Simulation summary

| Formula | Symmetry | Case | Functional | Electron effective mass [m_e] |
|---|---|---|---|---|
| Na₂Mg₂SbAs | #129 | 2/2 superlattice | BEEF-vdW | 0.11 |